r2SCAN and r2SCAN+rVV10 gives BaGa₂SiSe₆ (space group No. 1) (remark: signs depend on the cell's orientation) a linear electrooptic coefficient r33 (electronic only) of -1.76 pm/V, a linear electrooptic coefficient r11 (electronic only) of -2.58 pm/V, a linear electrooptic coefficient r22 (electronic only) of -1.48 pm/V, a linear electrooptic coefficient r12 (electronic only) of -1.61 pm/V, a linear electrooptic coefficient r43 (electronic only) of 1.82 pm/V and a linear electrooptic coefficient r61 (electronic only) of -1.52 pm/V.
DFT (r2SCAN) predicts that beta-Na₃SbS₄ (remark: signs depend on the cell's orientation) has a linear electrooptic coefficient r41 (electronic only) of -3.11 pm/V.
DFT (r2SCAN) predicts that V₂O₅ (space group No. 9) (remark: signs depend on the cell's orientation) has a linear electrooptic coefficient r33 (electronic only) of -3.04 pm/V, a linear electrooptic coefficient r11 (electronic only) of -3.41 pm/V, a linear electrooptic coefficient r42 (electronic only) of -0.78 pm/V, a linear electrooptic coefficient r62 (electronic only) of -0.78 pm/V, a linear electrooptic coefficient r51 (electronic only) of -1.03 pm/V and a linear electrooptic coefficient r31 (electronic only) of 0.80 pm/V.
DFT (r2SCAN) predicts that Ti₃O₃N₂ (space group No. 8) (remark: signs depend on the cell's orientation) has a linear electrooptic coefficient r62 (electronic only) of 1.35 pm/V, a linear electrooptic coefficient r11 (electronic only) of 0.93 pm/V, a linear electrooptic coefficient r33 (electronic only) of 0.01 pm/V, a linear electrooptic coefficient r53 (electronic only) of -1.05 pm/V, a linear electrooptic coefficient r23 (electronic only) of 0.19 pm/V and a linear electrooptic coefficient r21 (electronic only) of 0.97 pm/V.
DFT (r2SCAN) gives Ge₃(PO₄)F₃ (space group No. 1) (remark: signs depend on the cell's orientation) a linear electrooptic coefficient r13 (electronic only) of 0.15 pm/V, a linear electrooptic coefficient r31 (electronic only) of 0.34 pm/V, a linear electrooptic coefficient r62 (electronic only) of -0.06 pm/V, a linear electrooptic coefficient r42 (electronic only) of 0.15 pm/V, a linear electrooptic coefficient r11 (electronic only) of 0.36 pm/V and a linear electrooptic coefficient r12 (electronic only) of 0.13 pm/V.
DFT (r2SCAN) predicts that sodalite-type Sr₄Al₆O₁₂S (remark: signs depend on the cell's orientation) has a linear electrooptic coefficient r41 (electronic only) of 0.41 pm/V.
r2SCAN and r2SCAN+rVV10 gives Sr₂Ca₂SbAsO (space group No. 107) (remark: signs depend on the cell's orientation) a linear electrooptic coefficient r13 (electronic only) of 0.25 pm/V, a linear electrooptic coefficient r33 (electronic only) of -0.19 pm/V and a linear electrooptic coefficient r51 (electronic only) of 0.27 pm/V.
r2SCAN and r2SCAN+rVV10 gives Sr₄OBr₆ (space group No. 186) (remark: signs depend on the cell's orientation) a linear electrooptic coefficient r51 (electronic only) of -0.10 pm/V, a linear electrooptic coefficient r13 (electronic only) of -0.10 pm/V and a linear electrooptic coefficient r33 (electronic only) of 0.12 pm/V.
DFT (r2SCAN) gives LaGaOSe₂ (space group No. 29) (remark: signs depend on the cell's orientation) a linear electrooptic coefficient r33 (electronic only) of 1.68 pm/V, a linear electrooptic coefficient r42 (electronic only) of -0.47 pm/V, a linear electrooptic coefficient r51 (electronic only) of -0.42 pm/V, a linear electrooptic coefficient r13 (electronic only) of -0.44 pm/V and a linear electrooptic coefficient r23 (electronic only) of -0.46 pm/V.